First-principles data

- amorphous TiO2 film surface with an areal OH density of 4.1/nm², tetrakis(dimethylamido)hafnium adsorbed on a full inhibitor layer of butanethiol (bound by BuSH + OH* → C4H9S* + H2O; 2.7 per nm²), in-plane cell area 1.46 nm²: r²SCAN+rVV10 (remark: one patch of a glass that a learned potential made) d_min(Hf_molecule–S_inhibitor) 2.72 Å, closest N···Ti contact, N of the molecule to Ti of the surface 2.13 Å, h(Hf) of the precursor above the uppermost heavy atom of the unperturbed layer -1.0 Å, Bader net charge of the adsorbate 0.14 e
- clean W(110) surface, HfCl4 adsorbed on a full inhibitor layer of 1,2-ethanedithiol (bound by ethanedithiol → C2H4* + 2 S* + H2; 2.0 per nm²), less one molecule per cell,, in-plane cell area 1.48 nm²: r²SCAN+rVV10 d_min(Hf_molecule–S_inhibitor) 2.69 Å, closest Cl···W contact, Cl of the molecule to W of the surface 2.50 Å, closest Hf···W contact, Hf of the molecule to W of the surface 2.76 Å, h(Hf) of the precursor above the uppermost heavy atom of the unperturbed layer 0.6 Å, Bader net charge of the adsorbate -0.48 e